Crystal	Symmetry	Case	experimental value	Functional	Remark	Result
Ru₃RhAl₄	Im3̄m, no. 229	neutral Al-site vacancy, 32-atom cell	-	rSCAN	-	DOS near E_F (about ±0.4 eV) 0.700 states/eV per atom
(100) Ga₄AlAs₅ surface	I4̄, no. 82	9.0 Å film	-	GGA-PBEsol	-	EA 4.1 eV
SnGeSe2	Pmc21	sheet, 2 layers	-	r²SCAN+rVV10	doubtful	E_vac − E_VBM 5.0 eV
GaAl2PAs2	Cm	neutral Al vacancy (next to 2 As and 2 P), 36-atom cell	-	r²SCAN	doubtful: the moment doesn't fit the electron count, so bands are partly filled on this k-mesh	theoretical largest E_g near the Fermi energy 1.325 eV; theoretical HOMO-LUMO gap 0.000 eV
rock salt AgCl	Fm3̄m, no. 225	substitutional Pb on the Ag site, 1 in 16	undoped AgCl (Fm-3m): band gap = 3.2 eV (298 K)	GFN1-xTB (tight binding)	-	theoretical largest E_g near the Fermi energy 2.185 eV; theoretical HOMO-LUMO gap 0.000 eV
CdMgSSe	P3m1, no. 156	-	-	HSE06@PBE	-	theoretical lowest direct band-gap energy E_dir 2.651 eV
NbSi₂	P3₂12, no. 153	-	-	rev-vdW-DF2	-	DOS near E_F (about ±0.4 eV) 0.324 states/eV per atom
WGeSi	Cm	(010) surface, 4.6 Å film	-	GGA-PBEsol	-	work function Φ 4.7 eV
CaCl₂	-	film, in (111) orientation,, about 8 Å thick, with Br for the outermost Cl	-	GGA-PBE	-	EA 2.8 eV
SnSiGe2	P3m1	As substituting for Ge (site 1 of 6), 1 in 18	-	GGA-PBE	doubtful	total magnetic moment per cell 0.250 μ_B; maximum atom-resolved spin moment 0.016 μ_B
Al10InGaN12	C2/m	-	-	LDA	doubtful: it includes the strain energy of another functional's geometry	Al₅InN₆–Al₅GaN₆ mixing energy (C2/m endmembers as reference) 4.699 meV atom⁻¹
Si2CGe	P3m1	-	-	GGA-PBE	-	lattice parameter a 3.463 Å; unit-cell parameter c 5.949 Å
(112̄0) ZrSiC₂ surface	P6₃mc, no. 186	8.2 Å film	-	MACE-MPA-0 (machine-learned potential)	-	surface formation energy 0.7 J/m2
(110) ZrPtGe surface	F4̄3m, no. 216	6.5 Å film	-	r²SCAN	doubtful: it includes the strain energy of another functional's geometry	surface formation energy 2.1 J/m2
LiPt	P6̄m2, no. 187	-	-	LDA	-	avg. Fermi velocity v_F 9.022 10⁵ m/s
Mn₂NH	R3̄m, no. 166	neutral N-site vacancy, 28-atom cell, from the pure elements	-	PET-OMat-S (machine-learned potential)	-	formation energy 0.4 eV